Simulation summary

Q: What does r²SCAN give for the U-Pd-Ga compound UPd2Ga [Pnma]?
A: The density of states at the Fermi level with spin-orbit coupling is 0.72 per eV per atom.

Task: estimate the r²SCAN result for Hf2Pt9Al [P4/mmm].
Answer: optical dielectric constant (real part, 633 nm) 15 and absorptive part ε2 of the complex permittivity for 633 nm light 33

Q: What does r²SCAN give for KLi2As [Pmmn]?
A: The EFG Vzz (K) is 0.99 ×10²¹ V/m², the (Vxx − Vyy)/Vzz at the K site is 0.91, the magnitude of CQ(K) is 1.45 MHz, the highest-frequency K NQR line is 0.817 MHz, the EFG Vzz (Li) is 0.30 ×10²¹ V/m² and the (Vxx − Vyy)/Vzz at the Li site is 0.02.

Q: What does r2SCAN+rVV10 give for C12H16INO2S [P21]?
A: The convex hull distance ΔE_hull is 197 meV atom⁻¹, the atomization energy per atom is 4.56 eV atom⁻¹, the ρ_calc is 1.86 g/cm^3 and the ΔHf (incl. SOC) is -0.165 eV atom⁻¹.

Q: What does r²SCAN give for ZrAgAu [P-6m2]?
A: The average Bader charge of Zr is 1.39 e, the average Bader charge of Ag is -0.43 e and the average Bader charge of Au is -0.96 e.

Q: What does r2SCAN+rVV10 give for SnAsN [P21/c]?
A: The ε2 at 3 eV excluding the intraband (Drude) term is 5.9 and the ε2 at 5 eV excluding the intraband (Drude) term is 6.5.

Task: estimate the r2SCAN with spin–orbit coupling result for the lithium gadolinium rhodium antimonide LiGdRhSb [F-43m].
Answer: orbital moment μL of Rh with magnetisation parallel to [1 −1 1] 0.008 Bohr magnetons and orbital moment μL of Rh with magnetisation parallel to [110] 0.003 Bohr magnetons

Task: estimate the r2SCAN+rVV10 result for C6H10CdCl4N2 [P21/c].
Answer: C 2p electron count per atom (filled states) 2.8, barycentre of the filled part of the C 2p band referenced to the valence band edge Ev -4.52 eV, Cl 3p electron count per atom (filled states) 5.7 and barycentre of the filled part of the Cl 3p band referenced to the valence band edge Ev -1.26 eV

Q: What does r2SCAN with spin–orbit coupling give for Li2RbAsI6 [R-3]?
A: The SOC-induced valence-band spin splitting is 0.00 meV, the spin-splitting parameter α of the valence band is 0.00 eV Å, the spin-orbit split-off energy of the conduction band is 0.14 eV, the spin-orbit-induced spin splitting in the conduction band is 0.00 meV and the conduction band spin splitting parameter αc is 0.00 eV Å.

Q: What does r2SCAN+rVV10 give for the potassium gallium telluride K3GaTe3 [P21/c]?
A: The EFG Vzz (Ga) is 4.05 ×10²¹ V/m², the (Vxx − Vyy)/Vzz at the Ga site is 0.59, the magnitude of CQ(Ga) is 16.8 MHz and the highest-frequency Ga NQR line is 8.85 MHz.

Q: What does r²SCAN give for hcp Fe [P63/mmc]?
A: The μ_0M_s is 2.65 T and the Fermi-level spin polarization is -74 %.
Experiment gives Fe (bcc, Im-3m) a saturation magnetisation of 2.187 T.

Q: What does r²SCAN give for BaBi6O20As4 [P-1]?
A: The EFG Vzz (Ba) is 8.14 ×10²¹ V/m², the (Vxx − Vyy)/Vzz at the Ba site is 0.64, the magnitude of CQ(Ba) is 46.5 MHz and the highest-frequency Ba NQR line is 24.7 MHz.

Q: What does r2SCAN+rVV10 give for the yttrium gold telluride Y6AuTe2 [Pnma]?
A: The density of states at the Fermi level with spin-orbit coupling is 0.64 per eV per atom.

Task: estimate the r2SCAN+U result for KMo5O13 [P21].
Answer: theoretical slope of the minimum direct gap vs. ln(V/V0) 4.33 eV, relative change in magnetic moment per unit volumetric strain, (dM/M)/(dV/V) 0.16 and modulus of hydrostatic compression 117 GPa

Task: estimate the r2SCAN+rVV10 result for the calcium lanthanum telluride CaLa2Te4 [Cmcm].
Answer: La 5d electron count per atom (filled states) 1.8, La 4f electron count per atom (filled states) 0.2, barycentre of the filled part of the La 4f band referenced to the valence band edge Ev -1.06 eV, Te 5s electron count per atom (filled states) 1.8, barycentre of the filled part of the Te 5s band referenced to the valence band edge Ev -10.02 eV and Te 5p electron count per atom (filled states) 4.8

Task: estimate the r²SCAN result for the In-Sn-Bi compound InSn4Bi [C2/m].
Answer: ρλ along the worst axis 12.0 ×10⁻¹⁶ Ω m²

Task: estimate the HSE06 result for the barium calcium telluride BaCaTe2 [I41/amd].
Answer: theoretical Eg (direct) 2.31 eV, theoretical band gap including spin-orbit coupling 2.01 eV and theoretical minimum direct band gap with spin-orbit coupling 2.01 eV

Task: estimate the r²SCAN result for the palladium titanium sulfide PdTi4S8 [R-3m].
Answer: N(EF) 0.39 per eV per atom

Q: What does r²SCAN give for the La-Ag-Al compound LaAg2Al4 [Cmmm]?
A: The ε2 at 0.5 eV excluding the intraband (Drude) term is 87, the ε2 at 0.75 eV excluding the intraband (Drude) term is 58, the ε2 at 1 eV excluding the intraband (Drude) term is 39, the ε2 at 1.25 eV excluding the intraband (Drude) term is 31, the ε2 at 1.5 eV excluding the intraband (Drude) term is 29 and the ε2 at 2 eV excluding the intraband (Drude) term is 20.

Q: What does r2SCAN+rVV10 give for C16H12N4S2 [P-1]?
A: The average Bader charge of C is 0.17 e, the average Bader charge of H is 0.22 e, the average Bader charge of N is -1.32 e and the average Bader charge of S is -0.02 e.

Task: estimate the HSE06 result for C10H8N2O2 [C2/c].
Answer: theoretical bandgap energy 3.69 eV

Q: What does r²SCAN give for the Hf-Ag-In compound HfAgIn [Cmcm]?
A: The bare Drude plasma energy is 3.83 eV, the lowest bare plasma energy over all polarisations is 2.66 eV, the lowest-energy plasmon is 12.47 eV, the solar absorptance of an opaque sample is 44 %, the daylight transmission at 10 nm thickness is 19 % and the energy width ΔE of the hyperbolic window is 0.00 eV.

Q: What does r2SCAN+rVV10 give for the cesium cerium palladium sulfide CsCePdS3 [P21/m]?
A: The L* (CIELAB colour) is 56, the CIE a* is -3, the b* is 3 and the C* value in CIELAB color space is 4.

Q: What does HSE06 give for ZnSr3Sb2O9 [P-3m1]?
A: The theoretical Eg (direct) is 2.67 eV, the theoretical band gap including spin-orbit coupling is 2.50 eV and the theoretical minimum direct band gap with spin-orbit coupling is 2.66 eV.